Relaxed structures from a DFT study of the reaction InCl(g) → InCl* (adsorption of a growth species) on clean InP(001)-2×4 with mixed dimers

They can include metastable forms, forms that only their symmetry keeps from distorting, and reference structures, such as a clean host or a free molecule. Many lattices were held, and may come from another functional. Learned potentials proposed many of the starting structures, and made any amorphous part.

A slab (1 Cl, 24 H, 51 In and 50 P atoms), relaxed in r2SCAN+rVV10 with the first 56 atoms held:
126
Lattice="16.6476 0 0 0 16.6476 0 0 0 25" pbc="T T F"
H 0.994 0 6
H 3.168 0 6
H 7.33 0 6
H 9.317 0 6
H 11.492 0 6
H 15.654 0 6
H 3.168 4.162 6
H 5.155 4.162 6
H 7.33 4.162 6
H 11.492 4.162 6
H 13.479 4.162 6
H 15.654 4.162 6
H 0.994 8.324 6
H 3.168 8.324 6
H 7.33 8.324 6
H 9.317 8.324 6
H 11.492 8.324 6
H 15.654 8.324 6
H 3.168 12.486 6
H 5.155 12.486 6
H 7.33 12.486 6
H 11.492 12.486 6
H 13.479 12.486 6
H 15.654 12.486 6
P 2.081 0 6.929
P 6.243 0 6.929
P 10.405 0 6.929
P 14.567 0 6.929
P 2.081 4.162 6.929
P 6.243 4.162 6.929
P 10.405 4.162 6.929
P 14.567 4.162 6.929
P 2.081 8.324 6.929
P 6.243 8.324 6.929
P 10.405 8.324 6.929
P 14.567 8.324 6.929
P 2.081 12.486 6.929
P 6.243 12.486 6.929
P 10.405 12.486 6.929
P 14.567 12.486 6.929
In 2.081 2.081 8.4
In 6.243 2.081 8.4
In 10.405 2.081 8.4
In 14.567 2.081 8.4
In 2.081 6.243 8.4
In 6.243 6.243 8.4
In 10.405 6.243 8.4
In 14.567 6.243 8.4
In 2.081 10.405 8.4
In 6.243 10.405 8.4
In 10.405 10.405 8.4
In 14.567 10.405 8.4
In 2.081 14.567 8.4
In 6.243 14.567 8.4
In 10.405 14.567 8.4
In 14.567 14.567 8.4
P 4.175 2.084 9.848
P 12.513 2.065 9.844
P 8.343 6.203 9.842
P 4.178 10.404 9.841
P 8.342 14.527 9.839
P 0.019 2.108 9.925
P 8.341 2.161 9.877
P 0.019 6.162 9.933
P 4.173 6.242 9.854
P 12.519 6.248 9.865
P 0.018 10.45 9.916
P 12.519 10.391 9.854
P 8.344 10.469 9.88
P 0.021 14.53 9.942
P 4.173 14.579 9.861
P 12.515 14.574 9.863
In 8.368 0.003 11.247
In 4.22 0.021 11.299
In 12.637 0.01 11.309
In 12.504 4.14 11.326
In 0.049 8.307 11.335
In 4.273 8.33 11.268
In 8.376 8.314 11.259
In 12.639 8.329 11.306
In 4.205 12.476 11.327
In 12.509 12.472 11.331
In 0.043 0.005 11.421
In 4.205 4.159 11.351
In 8.388 4.214 11.425
In 8.409 12.53 11.405
In 0.086 4.119 11.53
In 0.085 12.481 11.501
P 6.307 8.235 12.748
P 10.507 8.247 12.678
P 6.307 16.582 12.719
P 10.486 16.578 12.659
P 2.199 8.393 12.828
P 6.302 12.544 12.845
P 2.175 0.062 12.925
P 6.289 4.241 12.87
P 10.456 4.21 12.882
P 10.459 12.527 12.895
P 14.62 0.051 12.992
P 2.211 4.097 12.985
P 14.545 4.092 12.95
P 14.665 8.353 13.013
P 2.197 12.432 12.998
P 14.563 12.42 12.952
In 3.197 14.599 13.94
In 13.552 6.217 14.002
In 13.565 14.57 13.951
In 3.417 2.061 14.139
In 13.334 2.057 14.148
In 6.45 2.036 14.175
In 10.297 1.996 14.164
In 2.94 6.275 14.156
In 10.269 10.309 14.165
In 3.436 10.391 14.16
In 6.511 10.355 14.15
In 13.341 10.394 14.168
In 10.739 14.631 14.448
In 5.816 6.276 14.5
In 10.688 6.294 14.469
In 6.011 14.606 14.467
In 0.272 9.081 14.934
In 8.248 7.388 15.468
In 8.37 15.778 15.485
P 8.38 1.669 15.828
Cl 0.912 6.553 15.756
P 8.377 9.944 15.835

A slab (1 Cl, 24 H, 51 In and 50 P atoms), relaxed in r2SCAN+rVV10 with the first 56 atoms held:
126
Lattice="16.6476 0 0 0 16.6476 0 0 0 25" pbc="T T F"
H 0.994 0 6
H 3.168 0 6
H 7.33 0 6
H 9.317 0 6
H 11.492 0 6
H 15.654 0 6
H 3.168 4.162 6
H 5.155 4.162 6
H 7.33 4.162 6
H 11.492 4.162 6
H 13.479 4.162 6
H 15.654 4.162 6
H 0.994 8.324 6
H 3.168 8.324 6
H 7.33 8.324 6
H 9.317 8.324 6
H 11.492 8.324 6
H 15.654 8.324 6
H 3.168 12.486 6
H 5.155 12.486 6
H 7.33 12.486 6
H 11.492 12.486 6
H 13.479 12.486 6
H 15.654 12.486 6
P 2.081 0 6.929
P 6.243 0 6.929
P 10.405 0 6.929
P 14.567 0 6.929
P 2.081 4.162 6.929
P 6.243 4.162 6.929
P 10.405 4.162 6.929
P 14.567 4.162 6.929
P 2.081 8.324 6.929
P 6.243 8.324 6.929
P 10.405 8.324 6.929
P 14.567 8.324 6.929
P 2.081 12.486 6.929
P 6.243 12.486 6.929
P 10.405 12.486 6.929
P 14.567 12.486 6.929
In 2.081 2.081 8.4
In 6.243 2.081 8.4
In 10.405 2.081 8.4
In 14.567 2.081 8.4
In 2.081 6.243 8.4
In 6.243 6.243 8.4
In 10.405 6.243 8.4
In 14.567 6.243 8.4
In 2.081 10.405 8.4
In 6.243 10.405 8.4
In 10.405 10.405 8.4
In 14.567 10.405 8.4
In 2.081 14.567 8.4
In 6.243 14.567 8.4
In 10.405 14.567 8.4
In 14.567 14.567 8.4
P 4.174 2.065 9.848
P 12.513 2.085 9.845
P 8.344 6.201 9.843
P 12.511 10.408 9.84
P 8.342 14.527 9.84
P 0.026 2.107 9.926
P 8.346 2.161 9.878
P 0.025 6.163 9.934
P 4.169 6.242 9.862
P 12.515 6.248 9.856
P 0.026 10.45 9.916
P 4.168 10.392 9.855
P 8.345 10.466 9.881
P 0.025 14.531 9.942
P 4.174 14.566 9.863
P 12.517 14.592 9.862
In 8.381 0.002 11.249
In 4.228 0.002 11.307
In 12.644 0.031 11.305
In 4.216 4.139 11.335
In 12.519 4.161 11.346
In 0.041 8.309 11.335
In 4.225 8.324 11.301
In 8.374 8.312 11.26
In 12.587 8.338 11.272
In 4.211 12.468 11.341
In 12.512 12.486 11.317
In 0.051 0.005 11.423
In 8.433 4.214 11.426
In 8.409 12.529 11.405
In 0.09 4.119 11.529
In 0.096 12.481 11.5
P 6.296 8.239 12.733
P 10.497 8.243 12.698
P 6.319 16.569 12.721
P 10.498 16.593 12.662
P 6.317 4.212 12.841
P 2.184 0.049 12.931
P 14.557 4.1 12.928
P 10.484 4.243 12.913
P 2.141 8.35 12.945
P 14.601 8.403 12.894
P 14.568 12.441 12.937
P 6.312 12.528 12.856
P 10.467 12.545 12.885
P 14.63 0.066 12.988
P 2.22 4.095 13.008
P 2.202 12.42 13.01
In 13.578 14.588 13.939
In 3.228 6.237 14.005
In 3.215 14.585 13.952
In 3.441 2.042 14.141
In 13.368 2.085 14.15
In 6.475 2.022 14.173
In 10.327 2.014 14.17
In 13.843 6.254 14.16
In 6.512 10.333 14.169
In 10.273 10.332 14.151
In 3.433 10.372 14.173
In 13.339 10.427 14.152
In 10.761 14.643 14.445
In 6.093 6.259 14.49
In 10.962 6.31 14.489
In 6.034 14.595 14.473
In 16.569 9.019 14.965
In 8.523 7.392 15.478
In 8.394 15.779 15.487
Cl 15.895 6.477 15.741
P 8.4 1.668 15.828
P 8.405 9.947 15.839

A slab (1 Cl, 24 H, 51 In and 50 P atoms), relaxed in r2SCAN+rVV10 with the first 56 atoms held:
126
Lattice="16.6476 0 0 0 16.6476 0 0 0 25" pbc="T T F"
H 0.994 0 6
H 3.168 0 6
H 7.33 0 6
H 9.317 0 6
H 11.492 0 6
H 15.654 0 6
H 3.168 4.162 6
H 5.155 4.162 6
H 7.33 4.162 6
H 11.492 4.162 6
H 13.479 4.162 6
H 15.654 4.162 6
H 0.994 8.324 6
H 3.168 8.324 6
H 7.33 8.324 6
H 9.317 8.324 6
H 11.492 8.324 6
H 15.654 8.324 6
H 3.168 12.486 6
H 5.155 12.486 6
H 7.33 12.486 6
H 11.492 12.486 6
H 13.479 12.486 6
H 15.654 12.486 6
P 2.081 0 6.929
P 6.243 0 6.929
P 10.405 0 6.929
P 14.567 0 6.929
P 2.081 4.162 6.929
P 6.243 4.162 6.929
P 10.405 4.162 6.929
P 14.567 4.162 6.929
P 2.081 8.324 6.929
P 6.243 8.324 6.929
P 10.405 8.324 6.929
P 14.567 8.324 6.929
P 2.081 12.486 6.929
P 6.243 12.486 6.929
P 10.405 12.486 6.929
P 14.567 12.486 6.929
In 2.081 2.081 8.4
In 6.243 2.081 8.4
In 10.405 2.081 8.4
In 14.567 2.081 8.4
In 2.081 6.243 8.4
In 6.243 6.243 8.4
In 10.405 6.243 8.4
In 14.567 6.243 8.4
In 2.081 10.405 8.4
In 6.243 10.405 8.4
In 10.405 10.405 8.4
In 14.567 10.405 8.4
In 2.081 14.567 8.4
In 6.243 14.567 8.4
In 10.405 14.567 8.4
In 14.567 14.567 8.4
P 4.174 2.068 9.847
P 12.512 2.05 9.846
P 8.343 6.201 9.839
P 12.512 10.381 9.84
P 8.343 14.528 9.841
P 0.026 2.117 9.925
P 8.346 2.138 9.878
P 0.025 6.205 9.943
P 4.174 6.247 9.863
P 12.516 6.249 9.862
P 0.027 10.421 9.915
P 4.169 10.397 9.857
P 8.345 10.48 9.879
P 0.025 14.571 9.934
P 4.17 14.578 9.866
P 12.515 14.579 9.856
In 8.376 8.32 11.245
In 4.223 0.014 11.315
In 4.214 4.142 11.334
In 12.51 4.135 11.313
In 4.221 8.329 11.308
In 12.648 8.331 11.306
In 4.22 12.478 11.334
In 12.465 12.469 11.295
In 8.39 16.636 11.271
In 12.642 16.642 11.326
In 0.048 0.034 11.45
In 8.413 4.199 11.403
In 0.052 8.32 11.421
In 0.095 12.493 11.415
In 8.419 12.538 11.415
In 0.095 4.149 11.502
P 6.312 8.244 12.723
P 10.499 8.26 12.664
P 6.313 16.561 12.723
P 10.506 16.561 12.691
P 6.316 4.198 12.845
P 2.189 0.064 12.939
P 14.565 4.096 12.937
P 10.466 4.208 12.876
P 2.176 8.377 12.935
P 14.551 12.404 12.857
P 6.305 12.539 12.858
P 10.475 12.561 12.913
P 14.614 0.055 12.97
P 2.209 4.097 13.008
P 14.634 8.37 12.987
P 2.166 12.447 13.034
In 13.579 6.236 13.94
In 3.212 6.258 13.947
In 3.227 14.621 14.001
In 13.372 2.054 14.14
In 10.265 10.333 14.142
In 3.454 2.046 14.159
In 6.509 2.006 14.177
In 10.344 2 14.174
In 6.489 10.343 14.165
In 3.43 10.36 14.163
In 13.342 10.362 14.163
In 13.832 14.552 14.156
In 10.759 6.294 14.437
In 6.03 6.253 14.462
In 6.088 14.601 14.498
In 10.958 14.634 14.489
In 16.49 11.74 14.966
In 8.39 7.425 15.479
In 8.526 15.729 15.472
P 8.426 1.633 15.828
P 8.389 9.97 15.835
Cl 15.838 14.256 15.785

A slab (1 Cl, 24 H, 51 In and 50 P atoms), relaxed in r2SCAN+rVV10 with the first 56 atoms held:
126
Lattice="16.6476 0 0 0 16.6476 0 0 0 25" pbc="T T F"
H 0.994 0 6
H 3.168 0 6
H 7.33 0 6
H 9.317 0 6
H 11.492 0 6
H 15.654 0 6
H 3.168 4.162 6
H 5.155 4.162 6
H 7.33 4.162 6
H 11.492 4.162 6
H 13.479 4.162 6
H 15.654 4.162 6
H 0.994 8.324 6
H 3.168 8.324 6
H 7.33 8.324 6
H 9.317 8.324 6
H 11.492 8.324 6
H 15.654 8.324 6
H 3.168 12.486 6
H 5.155 12.486 6
H 7.33 12.486 6
H 11.492 12.486 6
H 13.479 12.486 6
H 15.654 12.486 6
P 2.081 0 6.929
P 6.243 0 6.929
P 10.405 0 6.929
P 14.567 0 6.929
P 2.081 4.162 6.929
P 6.243 4.162 6.929
P 10.405 4.162 6.929
P 14.567 4.162 6.929
P 2.081 8.324 6.929
P 6.243 8.324 6.929
P 10.405 8.324 6.929
P 14.567 8.324 6.929
P 2.081 12.486 6.929
P 6.243 12.486 6.929
P 10.405 12.486 6.929
P 14.567 12.486 6.929
In 2.081 2.081 8.4
In 6.243 2.081 8.4
In 10.405 2.081 8.4
In 14.567 2.081 8.4
In 2.081 6.243 8.4
In 6.243 6.243 8.4
In 10.405 6.243 8.4
In 14.567 6.243 8.4
In 2.081 10.405 8.4
In 6.243 10.405 8.4
In 10.405 10.405 8.4
In 14.567 10.405 8.4
In 2.081 14.567 8.4
In 6.243 14.567 8.4
In 10.405 14.567 8.4
In 14.567 14.567 8.4
P 4.172 2.055 9.846
P 12.514 2.078 9.849
P 4.173 6.23 9.85
P 8.345 6.21 9.842
P 4.173 10.397 9.846
P 12.517 10.409 9.848
P 8.343 14.519 9.839
P 0.021 2.108 9.926
P 8.345 2.148 9.873
P 0.02 6.186 9.934
P 12.52 6.27 9.875
P 0.021 10.462 9.921
P 8.346 10.474 9.877
P 0.022 14.527 9.945
P 4.174 14.561 9.853
P 12.514 14.585 9.863
In 8.374 16.638 11.246
In 12.637 0.019 11.311
In 4.206 4.131 11.321
In 12.504 4.157 11.331
In 0.043 8.332 11.35
In 4.287 8.318 11.265
In 8.373 8.326 11.259
In 12.636 8.363 11.314
In 4.215 12.47 11.343
In 12.507 12.484 11.335
In 4.221 16.636 11.3
In 0.046 0.001 11.421
In 8.412 4.207 11.399
In 8.39 12.527 11.418
In 0.079 4.135 11.504
In 0.086 12.485 11.524
P 6.316 8.249 12.739
P 10.5 8.277 12.689
P 6.311 16.564 12.714
P 10.489 16.582 12.665
P 6.306 4.189 12.83
P 2.207 8.345 12.846
P 2.178 0.036 12.927
P 10.455 4.224 12.895
P 6.298 12.501 12.853
P 10.452 12.55 12.894
P 14.623 0.063 12.991
P 2.198 4.081 12.994
P 14.556 4.106 12.954
P 14.662 8.405 13.02
P 2.216 12.433 12.984
P 14.553 12.427 12.95
In 3.238 6.222 13.948
In 13.575 14.577 13.947
In 13.564 6.25 13.966
In 3.21 14.576 13.97
In 3.425 2.025 14.126
In 6.452 2.007 14.178
In 10.284 2 14.164
In 13.335 2.065 14.152
In 10.155 10.35 14.152
In 13.311 10.43 14.22
In 6.209 10.328 14.251
In 3.211 10.364 14.288
In 6.061 6.24 14.439
In 6.037 14.568 14.438
In 10.724 6.318 14.465
In 10.757 14.643 14.469
In 0.296 7.755 15.024
In 8.353 7.477 15.515
In 8.369 15.761 15.491
P 8.376 1.659 15.835
P 8.267 10.005 15.831
Cl 1.185 10.125 15.936

A slab (1 Cl, 24 H, 51 In and 50 P atoms), relaxed in r2SCAN+rVV10 with the first 56 atoms held:
126
Lattice="16.6476 0 0 0 16.6476 0 0 0 25" pbc="T T F"
H 0.994 0 6
H 3.168 0 6
H 7.33 0 6
H 9.317 0 6
H 11.492 0 6
H 15.654 0 6
H 3.168 4.162 6
H 5.155 4.162 6
H 7.33 4.162 6
H 11.492 4.162 6
H 13.479 4.162 6
H 15.654 4.162 6
H 0.994 8.324 6
H 3.168 8.324 6
H 7.33 8.324 6
H 9.317 8.324 6
H 11.492 8.324 6
H 15.654 8.324 6
H 3.168 12.486 6
H 5.155 12.486 6
H 7.33 12.486 6
H 11.492 12.486 6
H 13.479 12.486 6
H 15.654 12.486 6
P 2.081 0 6.929
P 6.243 0 6.929
P 10.405 0 6.929
P 14.567 0 6.929
P 2.081 4.162 6.929
P 6.243 4.162 6.929
P 10.405 4.162 6.929
P 14.567 4.162 6.929
P 2.081 8.324 6.929
P 6.243 8.324 6.929
P 10.405 8.324 6.929
P 14.567 8.324 6.929
P 2.081 12.486 6.929
P 6.243 12.486 6.929
P 10.405 12.486 6.929
P 14.567 12.486 6.929
In 2.081 2.081 8.4
In 6.243 2.081 8.4
In 10.405 2.081 8.4
In 14.567 2.081 8.4
In 2.081 6.243 8.4
In 6.243 6.243 8.4
In 10.405 6.243 8.4
In 14.567 6.243 8.4
In 2.081 10.405 8.4
In 6.243 10.405 8.4
In 10.405 10.405 8.4
In 14.567 10.405 8.4
In 2.081 14.567 8.4
In 6.243 14.567 8.4
In 10.405 14.567 8.4
In 14.567 14.567 8.4
P 12.515 2.063 9.846
P 8.342 6.196 9.841
P 12.515 10.396 9.846
P 8.342 14.534 9.839
P 0.024 2.086 9.92
P 4.172 2.064 9.851
P 8.343 2.145 9.877
P 0.024 6.225 9.935
P 4.17 6.24 9.876
P 12.515 6.266 9.854
P 0.025 10.439 9.925
P 4.174 10.394 9.852
P 8.343 10.473 9.873
P 0.026 14.532 9.944
P 4.176 14.578 9.864
P 12.515 14.581 9.851
In 8.372 8.317 11.245
In 4.226 0.009 11.32
In 12.635 0.006 11.313
In 4.217 4.129 11.342
In 12.453 4.155 11.294
In 4.223 8.332 11.312
In 12.639 8.343 11.305
In 4.221 12.477 11.334
In 12.514 12.483 11.314
In 8.396 16.644 11.268
In 0.096 4.144 11.432
In 8.418 4.199 11.409
In 0.049 8.343 11.426
In 8.412 12.534 11.399
In 0.064 16.639 11.445
In 0.1 12.476 11.499
P 6.314 8.251 12.727
P 10.49 8.252 12.66
P 6.322 16.587 12.733
P 10.507 16.578 12.676
P 6.321 12.551 12.847
P 2.194 0.059 12.944
P 14.542 4.135 12.881
P 6.31 4.215 12.866
P 10.463 4.177 12.901
P 2.175 8.387 12.937
P 14.57 12.431 12.936
P 10.465 12.526 12.873
P 14.617 0.043 12.955
P 2.167 4.078 13.04
P 14.625 8.392 12.987
P 2.215 12.433 13.008
In 3.192 6.273 13.96
In 13.534 6.288 13.966
In 3.234 14.593 13.956
In 13.591 14.575 13.952
In 3.442 10.383 14.143
In 13.352 10.41 14.132
In 3.482 2.011 14.226
In 6.64 2.029 14.162
In 10.572 1.968 14.243
In 10.316 10.32 14.162
In 6.479 10.359 14.17
In 13.573 2.062 14.285
In 10.698 6.279 14.423
In 10.775 14.606 14.433
In 6.017 6.277 14.481
In 6.059 14.61 14.488
In 16.476 4.68 15.055
In 8.37 7.464 15.505
In 8.447 15.776 15.496
P 8.529 1.665 15.832
P 8.397 10.002 15.833
Cl 15.612 2.297 15.931

A slab (1 Cl, 24 H, 51 In and 50 P atoms), relaxed in r2SCAN+rVV10 with the first 56 atoms held:
126
Lattice="16.6476 0 0 0 16.6476 0 0 0 25" pbc="T T F"
H 0.994 0 6
H 3.168 0 6
H 7.33 0 6
H 9.317 0 6
H 11.492 0 6
H 15.654 0 6
H 3.168 4.162 6
H 5.155 4.162 6
H 7.33 4.162 6
H 11.492 4.162 6
H 13.479 4.162 6
H 15.654 4.162 6
H 0.994 8.324 6
H 3.168 8.324 6
H 7.33 8.324 6
H 9.317 8.324 6
H 11.492 8.324 6
H 15.654 8.324 6
H 3.168 12.486 6
H 5.155 12.486 6
H 7.33 12.486 6
H 11.492 12.486 6
H 13.479 12.486 6
H 15.654 12.486 6
P 2.081 0 6.929
P 6.243 0 6.929
P 10.405 0 6.929
P 14.567 0 6.929
P 2.081 4.162 6.929
P 6.243 4.162 6.929
P 10.405 4.162 6.929
P 14.567 4.162 6.929
P 2.081 8.324 6.929
P 6.243 8.324 6.929
P 10.405 8.324 6.929
P 14.567 8.324 6.929
P 2.081 12.486 6.929
P 6.243 12.486 6.929
P 10.405 12.486 6.929
P 14.567 12.486 6.929
In 2.081 2.081 8.4
In 6.243 2.081 8.4
In 10.405 2.081 8.4
In 14.567 2.081 8.4
In 2.081 6.243 8.4
In 6.243 6.243 8.4
In 10.405 6.243 8.4
In 14.567 6.243 8.4
In 2.081 10.405 8.4
In 6.243 10.405 8.4
In 10.405 10.405 8.4
In 14.567 10.405 8.4
In 2.081 14.567 8.4
In 6.243 14.567 8.4
In 10.405 14.567 8.4
In 14.567 14.567 8.4
P 4.173 2.07 9.848
P 12.514 2.072 9.847
P 8.343 6.2 9.835
P 4.172 10.392 9.85
P 8.342 14.524 9.835
P 0.023 2.116 9.929
P 8.344 2.145 9.871
P 0.023 6.207 9.946
P 4.171 6.246 9.856
P 12.516 6.255 9.857
P 0.022 10.433 9.927
P 12.515 10.392 9.851
P 8.344 10.465 9.873
P 0.023 14.532 9.945
P 4.173 14.574 9.859
P 12.517 14.585 9.86
In 8.377 16.639 11.247
In 4.226 0.008 11.305
In 12.641 0.017 11.31
In 4.207 4.148 11.329
In 12.509 4.154 11.322
In 4.222 8.324 11.3
In 8.375 8.312 11.256
In 12.639 8.33 11.309
In 4.215 12.474 11.325
In 12.504 12.481 11.316
In 0.045 0.009 11.42
In 8.409 4.202 11.399
In 0.047 8.329 11.424
In 8.411 12.523 11.394
In 0.088 4.151 11.508
In 0.091 12.471 11.492
P 6.308 8.226 12.71
P 10.493 8.235 12.661
P 6.317 16.575 12.72
P 10.492 16.584 12.664
P 6.31 4.213 12.833
P 6.316 12.54 12.834
P 2.179 0.056 12.929
P 14.556 4.115 12.947
P 10.458 4.217 12.878
P 2.179 8.354 12.93
P 14.564 12.439 12.94
P 10.456 12.545 12.877
P 14.625 0.061 12.994
P 2.207 4.114 13.007
P 14.624 8.356 12.993
P 2.203 12.434 13.001
In 3.217 14.596 13.944
In 13.523 6.241 13.979
In 3.258 6.258 13.977
In 13.566 14.582 13.951
In 3.432 2.057 14.128
In 13.343 2.08 14.135
In 6.387 10.333 14.128
In 10.396 10.316 14.125
In 3.399 10.361 14.097
In 13.388 10.386 14.099
In 6.463 2.03 14.171
In 10.306 2.007 14.164
In 10.744 14.633 14.444
In 6.097 6.267 14.466
In 10.684 6.304 14.458
In 6.031 14.593 14.459
In 8.379 15.784 15.482
P 8.39 9.891 15.678
P 8.387 1.674 15.829
In 8.387 7.261 15.781
Cl 8.386 7.352 18.335
In 8.358 10.083 18.44

A slab (1 Cl, 24 H, 51 In and 50 P atoms), relaxed in r2SCAN+rVV10 with the first 56 atoms held:
126
Lattice="16.6476 0 0 0 16.6476 0 0 0 25" pbc="T T F"
H 0.994 0 6
H 3.168 0 6
H 7.33 0 6
H 9.317 0 6
H 11.492 0 6
H 15.654 0 6
H 3.168 4.162 6
H 5.155 4.162 6
H 7.33 4.162 6
H 11.492 4.162 6
H 13.479 4.162 6
H 15.654 4.162 6
H 0.994 8.324 6
H 3.168 8.324 6
H 7.33 8.324 6
H 9.317 8.324 6
H 11.492 8.324 6
H 15.654 8.324 6
H 3.168 12.486 6
H 5.155 12.486 6
H 7.33 12.486 6
H 11.492 12.486 6
H 13.479 12.486 6
H 15.654 12.486 6
P 2.081 0 6.929
P 6.243 0 6.929
P 10.405 0 6.929
P 14.567 0 6.929
P 2.081 4.162 6.929
P 6.243 4.162 6.929
P 10.405 4.162 6.929
P 14.567 4.162 6.929
P 2.081 8.324 6.929
P 6.243 8.324 6.929
P 10.405 8.324 6.929
P 14.567 8.324 6.929
P 2.081 12.486 6.929
P 6.243 12.486 6.929
P 10.405 12.486 6.929
P 14.567 12.486 6.929
In 2.081 2.081 8.4
In 6.243 2.081 8.4
In 10.405 2.081 8.4
In 14.567 2.081 8.4
In 2.081 6.243 8.4
In 6.243 6.243 8.4
In 10.405 6.243 8.4
In 14.567 6.243 8.4
In 2.081 10.405 8.4
In 6.243 10.405 8.4
In 10.405 10.405 8.4
In 14.567 10.405 8.4
In 2.081 14.567 8.4
In 6.243 14.567 8.4
In 10.405 14.567 8.4
In 14.567 14.567 8.4
P 4.173 2.058 9.847
P 8.343 6.199 9.84
P 4.171 10.398 9.848
P 8.342 14.534 9.838
P 0.021 2.085 9.921
P 8.345 2.148 9.876
P 12.518 2.061 9.85
P 0.021 6.226 9.935
P 12.521 6.244 9.877
P 4.174 6.261 9.852
P 0.022 10.444 9.925
P 12.515 10.393 9.851
P 8.345 10.475 9.874
P 0.021 14.534 9.945
P 4.174 14.571 9.852
P 12.513 14.585 9.864
In 8.379 8.319 11.245
In 12.639 0.012 11.325
In 12.51 4.128 11.333
In 4.272 4.151 11.292
In 4.226 8.339 11.302
In 12.641 8.336 11.316
In 4.205 12.479 11.327
In 12.5 12.48 11.326
In 4.224 16.643 11.313
In 8.354 16.645 11.265
In 0.092 4.144 11.428
In 8.407 4.202 11.408
In 0.049 8.346 11.421
In 8.407 12.536 11.403
In 0.082 12.479 11.502
In 0.038 16.639 11.451
P 6.316 8.248 12.717
P 10.492 8.261 12.671
P 6.298 16.575 12.731
P 10.484 16.592 12.674
P 6.305 12.527 12.836
P 2.188 0.05 12.906
P 2.232 4.138 12.933
P 6.311 4.178 12.854
P 10.466 4.214 12.902
P 2.179 8.391 12.927
P 14.552 12.432 12.948
P 10.453 12.553 12.891
P 14.612 0.058 13.005
P 14.606 4.075 12.98
P 14.632 8.385 12.995
P 2.197 12.433 13.002
In 13.596 6.249 13.957
In 3.255 6.308 13.959
In 3.186 14.598 13.962
In 13.554 14.574 13.962
In 10.145 2.004 14.149
In 3.428 10.388 14.134
In 13.343 10.399 14.147
In 6.215 1.997 14.249
In 13.306 2.033 14.228
In 6.46 10.345 14.174
In 10.3 10.336 14.166
In 3.22 2.048 14.288
In 6.084 6.243 14.437
In 10.766 6.31 14.456
In 6.001 14.577 14.451
In 10.724 14.647 14.472
In 0.285 4.639 15.072
In 8.402 7.46 15.5
In 8.326 15.779 15.49
P 8.263 1.669 15.828
P 8.385 9.998 15.835
Cl 1.191 2.262 15.943

A slab (1 Cl, 24 H, 51 In and 50 P atoms), relaxed in r2SCAN+rVV10 with the first 56 atoms held:
126
Lattice="16.6476 0 0 0 16.6476 0 0 0 25" pbc="T T F"
H 0.994 0 6
H 3.168 0 6
H 7.33 0 6
H 9.317 0 6
H 11.492 0 6
H 15.654 0 6
H 3.168 4.162 6
H 5.155 4.162 6
H 7.33 4.162 6
H 11.492 4.162 6
H 13.479 4.162 6
H 15.654 4.162 6
H 0.994 8.324 6
H 3.168 8.324 6
H 7.33 8.324 6
H 9.317 8.324 6
H 11.492 8.324 6
H 15.654 8.324 6
H 3.168 12.486 6
H 5.155 12.486 6
H 7.33 12.486 6
H 11.492 12.486 6
H 13.479 12.486 6
H 15.654 12.486 6
P 2.081 0 6.929
P 6.243 0 6.929
P 10.405 0 6.929
P 14.567 0 6.929
P 2.081 4.162 6.929
P 6.243 4.162 6.929
P 10.405 4.162 6.929
P 14.567 4.162 6.929
P 2.081 8.324 6.929
P 6.243 8.324 6.929
P 10.405 8.324 6.929
P 14.567 8.324 6.929
P 2.081 12.486 6.929
P 6.243 12.486 6.929
P 10.405 12.486 6.929
P 14.567 12.486 6.929
In 2.081 2.081 8.4
In 6.243 2.081 8.4
In 10.405 2.081 8.4
In 14.567 2.081 8.4
In 2.081 6.243 8.4
In 6.243 6.243 8.4
In 10.405 6.243 8.4
In 14.567 6.243 8.4
In 2.081 10.405 8.4
In 6.243 10.405 8.4
In 10.405 10.405 8.4
In 14.567 10.405 8.4
In 2.081 14.567 8.4
In 6.243 14.567 8.4
In 10.405 14.567 8.4
In 14.567 14.567 8.4
P 4.173 2.067 9.848
P 12.515 2.075 9.848
P 8.343 6.203 9.835
P 4.174 10.39 9.85
P 12.511 10.395 9.839
P 8.343 14.53 9.837
P 0.021 2.117 9.932
P 8.344 2.15 9.871
P 0.025 6.203 9.946
P 4.174 6.247 9.86
P 12.514 6.248 9.857
P 0.025 10.44 9.923
P 8.344 10.48 9.868
P 0.023 14.531 9.949
P 4.174 14.569 9.862
P 12.516 14.584 9.863
In 8.375 -0.001 11.249
In 8.366 8.325 11.234
In 4.225 0.004 11.304
In 12.641 0.02 11.31
In 4.209 4.146 11.328
In 12.53 4.154 11.334
In 4.225 8.327 11.308
In 12.655 8.331 11.288
In 4.215 12.467 11.332
In 12.509 12.473 11.312
In 0.046 0.01 11.425
In 8.41 4.206 11.4
In 0.062 8.334 11.409
In 8.409 12.533 11.4
In 0.087 4.151 11.514
In 0.092 12.469 11.503
P 10.495 8.284 12.638
P 6.318 8.243 12.72
P 6.315 16.572 12.72
P 10.491 16.588 12.665
P 6.312 4.205 12.833
P 6.317 12.528 12.845
P 2.18 0.055 12.932
P 10.467 4.197 12.872
P 2.184 8.376 12.932
P 14.623 8.371 12.931
P 14.551 12.422 12.947
P 10.466 12.559 12.881
P 14.622 0.056 12.997
P 2.209 4.105 13.008
P 14.552 4.093 12.963
P 2.207 12.423 13.009
In 3.213 14.589 13.946
In 13.564 14.574 13.949
In 3.214 6.265 13.963
In 3.434 2.049 14.135
In 13.759 6.25 14.092
In 10.263 10.345 14.12
In 3.435 10.365 14.139
In 13.392 10.352 14.117
In 6.463 2.023 14.175
In 10.309 1.997 14.182
In 13.346 2.066 14.164
In 6.466 10.338 14.177
In 10.849 6.305 14.334
In 6.041 6.253 14.459
In 6.028 14.588 14.457
In 10.748 14.646 14.455
In 8.44 7.406 15.422
In 8.372 15.775 15.489
P 8.383 1.667 15.837
P 8.406 9.953 15.82
Cl 14.697 6.607 16.431
In 12.285 8.052 16.58
